formula  space group  case  theory  remark  result
CoSr$_2$B$_2$O$_6$  No. 12  lutetium atom occupying a strontium lattice site, 1 of 6 replaced  r2SCAN+rVV10  not the ground state  M$_{tot}$ per cell 8 Bohr magnetons; largest local magnetic moment (spin contribution) 2.482 Bohr magnetons
CoAgRb$_2$Cl$_6$  No. 164  -  HSE06  -  cell volume per atom 28.9 Å³ per atom
GaInNi$_{12}$Mn$_2$  No. 139  -  r²SCAN  -  cell volume per atom 11.6 Å³ per atom
Y3RhGa3Si2  P31m  -  AM05  -  average DOS within approximately ±0.4 eV of the Fermi level 0.324 states/eV per atom
Pt$_8$La$_2$P  No. 8  neutral missing platinum atom (site 1 of 5), 33-atom cell, μ$_i$ = μ$_i$(pure element)  HSE06  doubtful: it includes the strain energy of another functional's geometry  energy of formation 1.73 eV
thortveitite-type Y$_2$Si$_2$O$_7$  -  iron atom occupying a silicon lattice site, 1 of 6 replaced  PBEsol  -  calculated energy gap between occupied and unoccupied states 0.319 eV
SrSnS2  P21/m  (100) surface, 12.6 Å film  LDA  doubtful: it includes the strain energy of another functional's geometry  specific surface energy 0.69 J/m2
HfMn2O3  P-62c  -  r²SCAN  -  formation energy per atom -2.16 eV per atom
(110)-oriented AuIrHf$_4$ surface  No. 123  film thickness 6.8 Å  PBEsol  -  WF 3.95 eV
TiIrPt  P63/mmc  (10-10) surface, 11.3 Å film  HSE06  -  WF 3.82 eV
(100)-oriented Cu$_3$Ge surface  No. 139  film thickness 11.0 Å  r2SCAN+SOC  doubtful  average DOS within approximately ±0.2 eV of the Fermi level 0.278 states/eV per atom
(100)-oriented Pd$_3$Pt$_2$Fe$_4$ surface  No. 12  film thickness 8.0 Å  LDA  -  average DOS within approximately ±0.2 eV of the Fermi level 1.147 states/eV per atom; spin polarisation near the Fermi level -64.74 %; largest local magnetic moment (spin contribution) 3.058 Bohr magnetons
AgBaF$_6$  No. 166  -  r²SCAN  -  unit-cell edge length a 7.524 Å; cell parameter along the c axis 7.186 Å; calculated density 5.078 g/cm^3; mean nearest-neighbour distance 2.088 Å; minimum interatomic distance 1.986 Å
Hf$_4$Mg$_4$Sb$_3$As  No. 38  -  r²SCAN  -  calculated band-gap energy 0.00 eV
GaAl6As6Sb  R3m  neutral H interstitial, 42-atom cell, from the pure elements  LDA  doubtful: it includes the strain energy of another functional's geometry  energy of formation 1.50 eV
BiCoAsO$_5$  No. 2  neutral missing oxygen atom (site 1 of 5), 32-atom host supercell  B1WC  -  calculated widest DOS gap near the Fermi level E$_F$ 3.026 eV; calculated energy gap between occupied and unoccupied states 3.026 eV; M$_{tot}$ per cell 12 Bohr magnetons; largest local magnetic moment (spin contribution) 2.694 Bohr magnetons
NbPdGe  P-62m  neutral H interstitial, 27-atom cell  HSE06  -  average DOS within approximately ±0.4 eV of the Fermi level 0.497 states/eV per atom
NbTl$_2$RbSe$_4$  No. 121  -  HSE06  -  median ħω of optical transitions 5.068 eV
CoFe$_2$  -  slab cut parallel to the (001) plane, roughly 12 Å in thickness, a {110} face of the cubic parent, outermost iron substituted with manganese  PBEsol  -  spin polarisation near the Fermi level 9.50 %; largest local magnetic moment (spin contribution) 2.485 Bohr magnetons
UAu2Sn  R-3m  As substituting for Sn, 1 in 8  PBEsol  -  ΔE$_{sub}$ 0.56 eV
(001)-oriented IrCa$_2$Sr surface  No. 63  film thickness 18.4 Å  HSE06  doubtful: it includes the strain energy of another functional's geometry  specific surface energy 0.45 J/m2
(101)-oriented Cu$_2$La$_2$CaO$_6$ surface  No. 139  film thickness 11.1 Å  HSEsol  doubtful  WF 4.63 eV
Zr$_3$SSe$_3$Te$_2$  No. 8  -  PET-OMat-S (machine-learned potential)  doubtful: it includes the strain energy of another functional's geometry  formation energy per atom -1.23 eV per atom
Zn$_2$CdBe$_2$Se$_5$  No. 160  neutral missing selenium atom (next to 4 Zn), 40-atom cell, μ$_i$ = μ$_i$(pure element)  HSE06  -  energy of formation 3.85 eV